Task: estimate the r2SCAN+U result for the lithium scandium molybdenum oxide LiScMo₃O₈ [P3m1, No. 156].
Answer: ⁷Li QCC 0.137 MHz

Task: estimate the r2SCAN+U result for LiCoO2 [Fd-3m].
Answer: ⁷Li QCC 0.040 MHz